First-principles data

Formula, Symmetry, Case, Functional, Remark, Result
Ge5Te4Se, I4/mmm, "V_Se[0] defect, selenium chemical potential at its upper limit", r²SCAN+rVV10, "Another defect let the crystal relax to a form that is 18 meV per atom lower, so the crystal is unstable at 0 K, and these numbers are for the undistorted form", unrelaxed formation energy 2.85 eV; change of net moment 0.0 μB
Ca2Co12P7, P-6, "V_Ca[0] defect, 1a site (0, 0, 0), Ca-rich conditions", r2SCAN, -, unrelaxed formation energy 3.04 eV; change of net moment -1.2 μB
Ti5Si4, P41212, "V_Ti[0] defect, 8b position, fractional coordinates (0.0, 0.85, 0.12), titanium-rich conditions", r2SCAN, -, unrelaxed formation energy 3.40 eV; change of net moment 0.0 μB
Ba3CaRu2O9, P-3m1, "V_Ca[0] defect, calcium chemical potential at its upper limit", r2SCAN, -, unrelaxed formation energy 8.53 eV; change of net moment 0.0 μB
Gd7RuI12, R-3, "V_Gd[0] defect, 3a site (0, 0, 0), Gd-rich conditions", r²SCAN+rVV10, -, unrelaxed formation energy 0.80 eV; change of net moment 6.1 μB
Sr7Zr(BO3)6, R-3, "V_Sr[0] defect, 18f (0.04, 0.46, 0.32), under strontium-rich growth conditions", r2SCAN, -, unrelaxed formation energy 10.87 eV; change of net moment 2 μB
Mg3BN3, P63/mmc, "V_Mg[0] defect, Wyckoff 4f, x = 1/3, y = 2/3, z = 0.12, magnesium-rich growth", r2SCAN, -, unrelaxed formation energy 6.84 eV; change of net moment 2 μB
La4Mg7Ge6, C2/m, "V_Ge[0] defect, 4i site at (0.35, 0, 0.47), Ge-rich conditions", r2SCAN, -, unrelaxed formation energy 2.86 eV; change of net moment 0.1 μB
Rh2MnAl, Fm-3m, "neutral Mn vacancy, Mn-rich", r2SCAN, -, unrelaxed formation energy 2.50 eV; change of net moment 4.7 μB
YFe4Ge2, P42/mnm, "V_Ge[0] defect, germanium chemical potential at its upper limit", r2SCAN, -, unrelaxed formation energy 2.69 eV; change of net moment 1.3 μB
Y5Cu2Te, I4/mcm, "V_Cu[0] defect, copper chemical potential at its upper limit", r2SCAN, -, unrelaxed formation energy 1.62 eV; change of net moment 0.0 μB
BGO (Bi4Ge3O12), -, "V_Ge[0] defect, germanium chemical potential at its upper limit", r2SCAN, -, unrelaxed formation energy 11.62 eV; change of net moment 2 μB
Gd2Si2O7, P21/c, "neutral Gd vacancy, site 4e at 0.03 0.11 0.36, Gd-rich", r2SCAN, -, unrelaxed formation energy 16.23 eV; change of net moment 6 μB
D019 MoRh3, P63/mmc, "V_Rh[0] defect, rhodium chemical potential at its upper limit", r2SCAN, -, unrelaxed formation energy 2.53 eV; change of net moment 0.0 μB
Co21Ge2B6, Fm-3m, "V_Co[0] defect, 4a site (0, 0, 0), Co-rich conditions", r2SCAN, -, unrelaxed formation energy 1.10 eV; change of net moment -0.6 μB
AgCuIn2S4, I-4, "V_In[0] defect, 2b position, fractional coordinates (0, 0, 0.5), indium-rich conditions", r2SCAN, -, unrelaxed formation energy 4.28 eV
purple plague (AuAl2), -, "V_Au[0] defect, gold chemical potential at its upper limit", r2SCAN, -, unrelaxed formation energy 3.24 eV
Sr2Bi2Ti2OF2, I4/mmm, "neutral Bi vacancy, Bi-rich", r2SCAN, -, unrelaxed formation energy 2.54 eV; change of net moment 0.1 μB
CH7CuN9, C2/c, "V_N[0] defect, 8f (0.11, -0.0, 0.06), under nitrogen-rich growth conditions", r²SCAN+rVV10, -, unrelaxed formation energy -0.44 eV
Ag2V3TeS6, Pm, "v_S[0] defect, 2c site (0.67, 0.33, 0.35), under S-rich conditions", r2SCAN, ends as Te on S's site beside a vacancy of Te, unrelaxed formation energy 2.87 eV; change of net moment 0.2 μB
Ni2TiGe, Fm-3m, "V_Ge[0] defect, germanium chemical potential at its upper limit", r2SCAN, ends as Ni on Ge's site beside a vacancy of Ni, unrelaxed formation energy 3.01 eV; change of net moment 0.0 μB
Pb4(CO3)Cl6·H2O, P21/m, "neutral Cl vacancy, site 2e at 0.76 0.25 0.1, Cl-rich", r²SCAN+rVV10, -, unrelaxed formation energy 3.73 eV; change of net moment 1 μB
K2NaAlP2, Ibam, "V_P[0] defect, phosphorus chemical potential at its upper limit", r²SCAN+rVV10, -, unrelaxed formation energy 4.13 eV; change of net moment 1 μB
cubic ZrO2, Fm-3m, "V_O[0] defect, oxygen chemical potential at its upper limit", r2SCAN, -, unrelaxed formation energy 6.36 eV; change of net moment 0.0 μB
La6MnGe2S14, P3, "V_S[0] defect, 1b position, (x, y, z) = (1/3, 2/3, 0.21), S-rich chemical potential", r2SCAN, -, unrelaxed formation energy 2.78 eV; change of net moment 0.0 μB
Al2WO6, P42/mnm, "V_Al[0] defect, aluminum chemical potential at its upper limit", r2SCAN, -, unrelaxed formation energy 14.45 eV
defect spinel Zn2Ti3O8, -, "V_Ti[0] defect, titanium chemical potential at its upper limit", r2SCAN, -, unrelaxed formation energy 16.70 eV; change of net moment 2 μB
Sr9Sn3O2, P-3m1, "V_O[0] defect, oxygen chemical potential at its upper limit", r2SCAN, -, unrelaxed formation energy 7.00 eV; change of net moment 0.1 μB
Co2TaAl, Fm-3m, "V_Ta[0] defect, tantalum chemical potential at its upper limit", r2SCAN, ends as Co on Ta's site beside a vacancy of Co, unrelaxed formation energy 4.60 eV; change of net moment 1 μB
BaAlGe, P-6m2, "neutral Ge vacancy, Ge-rich", r2SCAN, ends as Al on Ge's site beside a vacancy of Al, unrelaxed formation energy 2.73 eV
Pr3WO6(BO3), P63, "neutral O vacancy, site 6c at 0.2 0.73 0.66, O-rich", r2SCAN, -, unrelaxed formation energy 5.83 eV; change of net moment without 4f moments 0.0 μB
TiO(SO4), C2/c, "V_Ti[0] defect, 4e site (0, 0.09, 0.25), under Ti-rich conditions", r2SCAN, -, unrelaxed formation energy 17.78 eV; change of net moment 2 μB